DFT results

monoclinic ZrO₂, pair made of a hydrogen interstitial and an aluminum-on-zirconium substitution; PBE0 (remark: the host may rearrange around Al_Zr–H_i(+2)); double donor level (+1/+2) above Ev 0.62 eV